With DD-RSH-CAM, we obtain for zinc at the silicon position (Zn_Si) in α-Si3N4 (Wyckoff position 6c, coordinated by 4 N at an average distance of 1.73 Å) a transition level above valence band (0/-1) of 1.51 eV, a transition level below conduction band (0/-1) of 5.74 eV, a transition level above valence band (-1/-2) of 2.27 eV and a transition level below conduction band (-1/-2) of 4.98 eV.
Calculations on Td-TaIrTe4 (r2SCAN-optimized geometry with lattice parameters a < b < c) with PBEsol + Boltzmann transport with a constant relaxation time (remark: the same calculation in r2SCAN missed its lab check on Hall coefficients for a constant mean free path; without dispersion, so weakly bound layers or chains may lie too far apart; its Fermi surface is small, so slight doping could change this greatly; a component's sign depends on the scattering that is assumed; so anisotropic that a polycrystal's value can lie far from the mean) yield an ordinary weak-field Hall coefficient at 295 K (negative if electron-like) (field along a) of 182 ×10⁻¹⁰ m³/C, an ordinary weak-field Hall coefficient at 295 K (negative if electron-like) (field along b) of 117 ×10⁻¹⁰ m³/C, an ordinary weak-field Hall coefficient at 295 K (negative if electron-like) (field along c) of -146 ×10⁻¹⁰ m³/C and an ordinary weak-field Hall coefficient at 295 K (negative if electron-like) (averaged over directions) of 51.1 ×10⁻¹⁰ m³/C.
With HSE06 ΔSCF on r²SCAN+rVV10 geometries, we obtain for an O atom (in C5H7O2; bonded to C, and to Si of the surface; O-C 1.30 Å, O-surface Si 1.74 Å) of reacted acetylacetone (enol) (split into C5H7O2 (on Si) and H (on O)) on dehydrated a-SiO2 (strained, exposed Si sites, 1.4 free OH nm⁻²) (coverage = 0.69/nm2) (remark: its lab check passed, but had no case like this; one small patch, and a learned potential made the glass; the surface is metastable, as it has a lower form; other products may be lower) a core-level O 1s binding energy (from the vacuum level of the adsorbate-free surface, calibrated to one measured line) of 539.15 eV and a core-level O 1s binding-energy shift (relative to the substrate's own line) of 0.99 eV.
Calculations on the recoil ejection of SiF2 from the surface of clean Si(100)-p(2×2) buckled-dimer surface after addition of 8.5 F atoms per nm² (recoil: 5.12 eV to whole SiF2, direction: outward normal, Si-Si bonds to surface: 2, depth of group's Si below highest atom: 1.49 Å, cell: 1.18 nm², temperature: 0 K, one trajectory) with r²SCAN molecular dynamics (remark: may be off, as the trajectory didn't conserve energy well) yield a rise of the SiF2 (at 14.58 fs) of 0.55 Å, a rise of the SiF2 (at 29.42 fs) of 1.02 Å, a rise of the SiF2 (at 50.17 fs) of 1.50 Å, a rise of the SiF2 (at 262.66 fs) of 2.00 Å, a rise of the SiF2 (at 377.07 fs) of 2.52 Å and a rise of the SiF2 (at 465.34 fs) of 3.02 Å.
Calculations on the reaction OctPO3H2 → C8H18O3P* + H* (by C-H scission; OctPO3H2 = octylphosphonic acid) on pristine Mo(110) (simulation cell cross-section 1.54 nm²) with r²SCAN+rVV10 yield a C-H distance at the transition state (a bond that the reaction breaks) of 1.56 Å and a lower bound on the transition state's imaginary frequency of 1119 cm-1.
With r²SCAN+rVV10, we obtain for Mo(CO)6 adsorbed on a full inhibitor layer of butyltrihydroxysilane (bound by Si(nBu)(OH)3 → SiC4H11O3* + ½ H2; 5.4 per nm²) on pristine W(110) (simulation cell cross-section 1.48 nm²) (remark: not checked against measurements) a molecular adsorption energy (negative if bound) of -0.42 eV.
Calculations on antimony at the tin position (Sb_Sn) in rutile SnO2 (charge +1, defect conc. 1E20 cm-3, w/o free-carrier scattering) with HSE06 (partly with r²SCAN force constants) + T-matrix and Boltzmann transport (remark: the same calculation in r2SCAN missed its lab check on dopants that give free carriers; the defect's scattering is probably a little low) yield a mean phonon-defect scattering rate from the force-constant change alone (1.5 THz) of 0.061 ns⁻¹, a mean phonon-defect scattering rate from the force-constant change alone (2 THz) of 0.23 ns⁻¹, a mean phonon-defect scattering rate from the force-constant change alone (3 THz) of 2.8 ns⁻¹, a mean phonon-defect scattering rate from the force-constant change alone (4 THz) of 8.5 ns⁻¹, a mean phonon-defect scattering rate from the force-constant change alone (6 THz) of 22 ns⁻¹ and a mean phonon-defect scattering rate from the force-constant change alone (8 THz) of 51 ns⁻¹.
Calculations on the reaction OH(surface) + 1/2 F2(g) → F(surface) + 1/2 O2(g) + 1/2 H2(g) on β-Ga2O3(010) prehydroxylated to 5.8 terminal and 5.8 bridging OH per nm² and then modified by exchanging 0.7 OH per nm² for F (1.37 nm^2 surface supercell) with RPBE//r²SCAN+rVV10 (remark: not checked against measurements) yield a mean reaction energy (from zero up to this coverage) of -0.84 eV.
Calculations on the (10-13) twin boundary in WC-type WC with PBEsol with spin–orbit coupling + Landauer transport (remark: the same calculation in r2SCAN missed its lab check on pure metals' clean boundaries) yield a specific resistance of 9.63 fΩ m², a mean electron reflection probability of 70.6 % and a Landauer conductance per area of 0.07330 ×10¹⁵ S/m².
Calculations on the gas-phase reaction ScCp2(NCO) → ScCp2 + NCO with ωB97M-V//PBE0-D3(BJ) (remark: not checked against measurements) yield a bond dissociation enthalpy at 298 K of 481.6 kJ/mol, a Gibbs energy of reaction at 298 K and 1 bar of 430 kJ/mol, a Gibbs energy of reaction at 500 K and 1 bar of 394 kJ/mol and a Gibbs energy of reaction at 700 K and 1 bar of 359 kJ/mol.
With r²SCAN, we obtain for an added Cu atom in a-SiCN:H (H content 21 at.%) (q = +2, midgap Fermi level, mean over the most stable site in each supercell) (remark: not checked against measurements; the glass is a bond-switching model; the guest binds to a flaw of the glass in some cells; an electronic state is unsure; the glass settled further in some cells) a solution energy (against bulk Cu) of 3.25 eV and a solution energy (against a free Cu atom) of -0.64 eV.
With HSE06 on r²SCAN geometries, we obtain for an O atom (neighbours Ga at 1.84 Å (which has 4 O), Ga at 1.92 Å (4 O), In at 2.24 Å (5 O), In at 2.46 Å (6 O); 3.13 Å from the defect) at an O vacancy (charge +2; the missing O was bonded to 1 In, 1 Ga and 1 Zn; nearest metals Zn at 1.7 Å, In at 2.1 Å, Ga at 2.9 Å, Zn at 3.2 Å and Zn at 3.5 Å) in InGaZnO4 (amorphous, quench rate = 270 K/ps) (remark: such values missed their lab check; a learned potential made the glass; includes a lasting rearrangement of the glass) a quadrupole coupling C_Q of ¹⁷O of -3.34 MHz and a field-gradient asymmetry η of 0.49.
Calculations on a free-standing (011) film of 8 cation layers cut from monoclinic (P21/c) HfO2 (with 3 NH3 taken up on each face per 37 Å² cell) with r²SCAN+rVV10 (remark: not checked against measurements; sensitive to the arrangement of H) yield a magnitude of the difference between its faces' vacuum levels of 0.12 eV and a change in ionisation energy from the bare film (from the bulk band edge, mean of both faces) of -1.99 eV.
With transition-state theory on rev-vdW-DF2//r²SCAN+rVV10, we obtain for the reaction HfCp(NMe2)3 → Hf(C5H5)(NMe2)2* + NMe2* (HfCp(NMe2)3 = (cyclopentadienyl)tris(dimethylamido)hafnium) at a full inhibitor layer of methanesulfonic acid (bound by MeSO3H → CH3SO3* + ½ H2; 5.4 per nm²), less one molecule per cell, on pristine Cu(111) (in-plane cell area 1.48 nm², pressure of the gas 10 Pa) (remark: not checked against measurements; an unconfirmed saddle; the inhibitors move aside, over an unknown barrier; the product can fall back, so it assumes a further step that takes 1 s; the reference layer relaxed to a lower form; with estimated vibrations) a log10 of the net rate per site in s⁻¹, ignoring competing reactions (150 °C) of -28.1, a log10 of the net rate per site in s⁻¹, ignoring competing reactions (250 °C) of -26.0 and a log10 of the net rate per site in s⁻¹, ignoring competing reactions (350 °C) of -24.6.
Calculations on the reaction Mo(NMe2)3* + H2 → MoH(NMe2)2* + HNMe2 on amorphous Al2O3 surface with 7.2 OH groups per nm² after tetrakis(dimethylamido)molybdenum reacts with O-H* to form O-Mo(NMe2)3* and release dimethylamine (simulation cell cross-section 1.11 nm²) with r²SCAN+rVV10 (remark: not checked against measurements; a spin crossing wasn't calculated; a structure isn't fully relaxed; one patch of a glass that a learned potential made; the path was followed in a higher electronic state; the precursor's own reaction is doubtful; the slab has a lower form) yield a transition-state energy (relative to the separated reactants) of 0.54 eV and a largest barrier from a minimum on the path itself of 0.71 eV.
With PBEsol on r²SCAN+rVV10 geometries, we obtain for anatase TiO2 with 7 Sn for Ti in 8 formula units (one quasi-random cell, stress-free, space group P-42m, the ideal anatase cell's axes a ≤ b) (remark: not checked against measurements) a mean Born effective charge of O along a of -2.19 e, a mean Born effective charge of O along b of -2.19 e and a mean Born effective charge of O along c of -2.15 e.
Calculations on Pd2Si (P-62m) with r²SCAN with spin–orbit coupling + Boltzmann transport (remark: the same calculation in r2SCAN missed its lab check; the phonons aren't converged) yield a phonon-limited resistivity at 673 K (along a) of 58.8 μΩ cm, a phonon-limited resistivity at 673 K (along c) of 44.0 μΩ cm and a phonon-limited resistivity at 673 K (averaged over directions) of 52.8 μΩ cm.
Calculations on antimony at the boron position (Sb_B) in zinc-blende BN with r²SCAN with HSE06 band edges (remark: an unsure finite-size correction; such peaks were too low in GaN) yield an emission peak if radiative (hole capture at charge +1) of 2.96 eV.
Calculations on gaseous GeMe3(NHMe) (name: trimethyl(methylamino)germane) with r²SCAN-D4//ωB97X-D3(BJ) (remark: not checked against measurements) yield a vertical ionization energy of 8.01 eV and an adiabatic ionization energy of 7.43 eV.
Calculations on the isolated neutral Ni–Au diatomic system (lowest-energy electronic solution found) with scalar-relativistic r²SCAN yield a highest occupied orbital energy (0.8 Å apart) of -5.20 eV, a highest occupied orbital energy (0.9 Å apart) of -4.97 eV, a highest occupied orbital energy (1 Å apart) of -4.69 eV, a highest occupied orbital energy (1.1 Å apart) of -4.47 eV, a highest occupied orbital energy (1.2 Å apart) of -4.39 eV and a highest occupied orbital energy (1.3 Å apart) of -4.26 eV.
Calculations on an N dangling bond (backed by two Si) near the interface of Si3N4 on the polar faces of Al0.25Ga0.75N (4.8 Å into the amorphous Si3N4 from interface 2, the N face, (000-1), of Al0.25Ga0.75N against Si3N4, total charge 0, reaction: N• + H2 → N-H + H) with RPBE (remark: one path at one site in one model; not checked against measurements) yield an energy of the initial state relative to the neutral dangling bond alone and H2 in the gas of 0.84 eV, an energy of the transition state relative to the neutral dangling bond alone and H2 in the gas of 0.85 eV, an energy of the final state relative to the neutral dangling bond alone and H2 in the gas of 0.59 eV and a reaction energy from separated reactants to separated products of 0.18 eV.
Calculations on the C40 VSi2(0001) / 7 Cl atoms per nm² / C40 VSi2(0001) junction (listed from the bottom up, close-packed rows parallel) with r²SCAN (remark: an idealized interface) yield a mean Bader charge of the interlayer's Cl atoms of -0.71 e, a shortest Cl-Si distance of 2.19 Å and a shortest Cl-V distance of 2.41 Å.
Calculations on H interstitial in amorphous Sn-Zn-O (Sn:Zn = 1:2) (hydroxyl on Zn and Sn (O–metal distances 1.94 and 2.12 Å in that order), charge +1, closest O to H outside the hydroxyl at 2.01 Å) with r²SCAN (remark: a learned potential made the glass; this method's wavenumbers just missed their lab check) yield a harmonic O-H stretch wavenumber of 3487 cm-1, a O-H bond length of 0.978 Å and a Bader charge of H of 0.60 e.
With HISS, we obtain for an As dangling bond with two Ga and one Al back bonds near the interface between Al2O3 and As-terminated GaAs(001) (1.0 Å into the GaAs from interface 2, the lower As-terminated (001) face of GaAs against Al2O3, total charge 0, reaction: among the atoms of As• + HF, a step that breaks As-H and Al-F and forms As-H and Al-F) (remark: one path at one site in one model; the dangling bond's spin starts on another atom; an end point may not be fully relaxed; not checked against measurements) an energy of the initial state relative to the neutral passivated site alone and a free H atom of -3.11 eV and an energy of the final state relative to the neutral passivated site alone and a free H atom of -1.94 eV.
With r²SCAN+rVV10, we obtain for bis(cyclopentadienyl)dihydridomolybdenum adsorbed on clean TiN(100) (simulation cell cross-section 1.16 nm²) (remark: not checked against measurements; crowded by its periodic images; the adsorbed molecule has a nearly broken bond) a molecular adsorption energy (negative if bound) of -2.17 eV.
Calculations on interstitial H near the interface of amorphous HfO2 on amorphous SiO2 (0.5 Å into the amorphous SiO2 from interface 2, bonded to 1 O at charge +1, bonded to 1 Si at charge -1) with HSE (remark: one site in one model; this method missed its lab check; includes rebonding) yield a mass-weighted displacement ΔQ between the charge states (+1/-1) of 15.9 amu^½ Å.
With HSE06 on r²SCAN geometries, we obtain for an O atom (neighbours Ga at 1.81 Å (which has 4 O), Ga at 1.84 Å (4 O), Zn at 1.97 Å (4 O); 2.55 Å from the defect) at interstitial H (charge 0; as H on metal; nearest metals Zn at 1.7 Å, Ga at 2.8 Å, Ga at 2.8 Å, Zn at 3.0 Å and Zn at 3.1 Å) in a-In–Ga–Zn–O with cation ratio In:Ga:Zn = 1:3:2 (remark: a learned potential made the glass; the structure isn't a minimum in HSE06; this form is never the stable one in HSE06) an isotropic ¹⁷O hyperfine coupling of -54.9 MHz, a principal ¹⁷O hyperfine value (smallest in size) of -46.0 MHz, a principal ¹⁷O hyperfine value (middle in size) of -46.1 MHz and a principal ¹⁷O hyperfine value (largest in size) of -72.5 MHz.
With r²SCAN-D4//ωB97X-D3(BJ), we obtain for the reaction HfCl3I(g) → HfCl2I(g) + Cl(g) (remark: not checked against measurements) a bond dissociation energy at 0 K of 5.24 eV.
Calculations on Al(CH2CHCH2)I2 adsorbed on Al/Co-terminated CoAl(110) with rev-vdW-DF2 (remark: this method missed its lab check on binding energies; an adsorbate has partly split; close to its periodic image, so may depend on the cell's size; some starts fell apart, so it may be short-lived) yield a harmonic free energy of adsorption at 10 Pa (200 °C) of -2.10 eV, a harmonic free energy of adsorption at 10 Pa (300 °C) of -1.78 eV and a harmonic free energy of adsorption at 10 Pa (400 °C) of -1.46 eV.
With r²SCAN+rVV10, we obtain for antipolar orthorhombic (Pbca) Hf0.5Zr0.5O2 with Ge on 6.25% of the cation sites (clamped to the polar phase's (111) plane at 0% biaxial strain, in its own lowest orientation, one quasi-random Hf15Zr15Ge2O64 cell) (remark: not checked against measurements) a shortest edge of the pseudocubic cell of 5.006 Å, a middle edge of the pseudocubic cell of 5.061 Å and a longest edge of the pseudocubic cell of 5.239 Å.
With rev-vdW-DF2, we obtain for SiFI3 adsorbed on Mo/Si-terminated tetragonal MoSi2(110) a shortest bond from adsorbate Si to surface Si of 2.55 Å, a shortest bond from adsorbate I to surface Mo of 2.84 Å, a F-Si bond length within the adsorbate of 1.63 Å and a Si-I bond length within the adsorbate of 2.71 Å.
Calculations on wurtzite GaN with 8.33% Mg and 8.33% Hf on the cation sublattice (zero stress, one Ga40Mg4Hf4N48 special quasirandom structure (SQS), single-domain) with r²SCAN (remark: not checked against measurements) yield an elastic constant C11 of 321 GPa, an elastic constant C12 of 131 GPa, an elastic constant C13 of 103 GPa, an elastic constant C33 of 320 GPa and an elastic constant C44 of 87 GPa.